First-principles data

## amorphous phase of InGaZnO4 (3 K/ps quench), O atom (bonded to 2 In and 2 Zn; 2.96 Å from the defect) at an O vacancy (charge +2; the missing O was bonded to 2 In, 1 Ga and 1 Zn; nearest metals In at 2.3 Å, Zn at 2.4 Å, In at 2.4 Å, Ga at 2.7 Å and Zn at 3.2 Å)
LAK on r2SCAN geometries results
remark: such values missed their lab check; a learned potential made the glass
¹⁷O quadrupolar coupling constant C_Q: -2.67 MHz